CHGNet 0.3.0 (machine-learned potential) predicts that WSiO4 in #25 (Pmm2 order with 40% unlike pairs) (remark: doubtful) has a highest Gamma-point phonon wavenumber of the calculated cell of 782.7 cm^-1 and a configurational energy (I41md ordering taken as zero) of 110.2 meV/atom.